Ca2CuAl3 (R-3m) / GGA-PBEsol / elastic stiffness constant C33: 130.4 GPa / elastic stiffness constant C44: 42.74 GPa / ħω_p (directional average): 5.155 eV / Drude ħω_p (ab-plane component): 5.291 eV / c-axis Drude plasma frequency: 4.872 eV / direction-averaged resistivity scaling figure of merit (ρ_0λ): 12.03 10⁻¹⁶ Ω m²
BaZrCu (P4/nmm) / GGA-PBEsol / elastic stiffness constant C33: 55.06 GPa / elastic stiffness constant C44: 16.43 GPa / ħω_p (directional average): 3.263 eV / Drude ħω_p (ab-plane component): 3.631 eV / direction-averaged resistivity scaling figure of merit (ρ_0λ): 13.12 10⁻¹⁶ Ω m² / basal-plane ρλ: 10.70 10⁻¹⁶ Ω m²